Computed values

compound & case & theory & remark & A_iso(¹¹⁵In) [MHz] & principal ¹¹⁵In hyperfine coupling constant of least magnitude [MHz] & principal value of A(¹¹⁵In) with the second-largest magnitude [MHz] & ¹¹⁵In HFCC (largest-magnitude principal component) [MHz] \\
\hline
amorphous InGaZnO4 (cooled at 270 K/ps) & In atom (neighbours O at 2.06, 2.15, 2.20, 2.37 and 2.37 Å; nearest metal Ga at 3.30 Å; 4.27 Å from the defect) at an O vacancy (charge +1; the missing O was bonded to 1 In and 2 Zn; nearest metals Zn at 1.9 Å, Zn at 2.0 Å, In at 2.7 Å, Ga at 3.6 Å and Zn at 3.6 Å) & LAK on r²SCAN geometries & not checked against measurements; a learned potential made the glass; the isotropic part lacks core polarization; this form is never the stable one in HSE06 & 46.7 & 45.9 & 46.0 & 48.4 \\
amorphous In-Ga-Zn oxide (In:Ga:Zn = 5:1:6) & In atom (neighbours O at 2.10, 2.13, 2.15 and 2.17 Å; nearest metal Zn at 3.01 Å; 2.05 Å from the defect) with the most spin in its sphere at an O vacancy (charge +1; the missing O was bonded to 1 In and 3 Zn; nearest metals Zn at 1.8 Å, In at 2.0 Å, Zn at 2.5 Å, Zn at 2.8 Å and Zn at 3.7 Å) & HSE06 on r²SCAN geometries & not checked against measurements; a learned potential made the glass; it may ionize in a larger cell; this method's Ga and In couplings were 30 to 70% too small in two measured radicals; the isotropic part lacks core polarization; this form is never the stable one in HSE06 & 2934 & 2851 & 2858 & 3092 \\
amorphous In-Ga-Zn oxide (In:Ga:Zn = 3:1:2) & In atom (neighbours O at 2.11, 2.11 and 2.14 Å; nearest metal In at 3.16 Å; 1.76 Å from the defect) with the most spin in its sphere at an O vacancy (charge +1; the missing O was bonded to 1 In, 1 Ga and 2 Zn; nearest metals In at 1.8 Å, Zn at 2.2 Å, Zn at 2.6 Å, Ga at 3.0 Å and Ga at 3.6 Å) & LAK on r²SCAN geometries & not checked against measurements; a learned potential made the glass; the isotropic part lacks core polarization; this form is never the stable one in HSE06 & 4832 & 4738 & 4741 & 5017 \\
amorphous oxide with a metal composition of In:Ga:Zn = 1:1:2 & In atom (neighbours O at 2.10, 2.14, 2.20, 2.26, 2.27 and 2.31 Å; nearest metal Zn at 3.28 Å; 4.74 Å from the defect) at an O vacancy (charge +1; the missing O was bonded to 1 In, 1 Ga and 2 Zn; nearest metals Ga at 1.7 Å, Zn at 2.2 Å, In at 2.4 Å, Zn at 2.9 Å and Ga at 3.2 Å) & LAK on r²SCAN geometries & not checked against measurements; a learned potential made the glass; the isotropic part lacks core polarization; this form is never the stable one in HSE06 & 58.7 & 55.4 & 56.0 & 64.8 \\